First-principles data

GGA-PBEsol predicts that Zr2TiGa2 (101) (P4/mbm) (9.9 Å film) has a mean nearest-neighbour distance of 2.653 Å, a film thickness measured between the outermost atomic centers of 8.796 Å and a minimum interatomic distance of 2.511 Å.